According to OFR2, Sc4TeSe5 [C2] (remark: doubtful: it includes the strain energy of another functional's geometry) has an energy of mixing from Sc2Te3 and Sc2Se3 in the R-3c structure of 15.09 meV/atom.